First-principles data

a-SiO2 with a surface fluorine concentration of 4.1 at./nm², etch step (*O)SiF3 + HF(g) + H2O(g) → *OH + H2O(g) + SiF4(g) (HF breaking the last Si-O back bond, with H2O as the proton's relay; once the site has reacted with 2 HF), initial coordination shell of the reacting Si: 3 F at 1.56, 1.57 and 1.57 Å plus 1 O at 1.60 Å, scissile bond 1.60 Å, supercell area 1.45 nm²; r2SCAN+rVV10 (remark: one patch of a glass that a learned potential made; one site of one small amorphous model; the saddle covers only part of the step; the saddle may be that of another motion; the surface is metastable, as it has a lower form); Si-F distance at the transition state (a bond that the reaction forms): 1.63 Å; transition-state O-H distance, shorter of the two bonds made: 0.96 angstrom; O-H bond length at the saddle point, longer of two new bonds: 1.09 angstrom; scissile F–H bond length in the transition structure: 2.08 angstrom; scissile O–H bond length in the transition structure: 1.41 angstrom; scissile Si–O bond length in the transition structure: 1.90 angstrom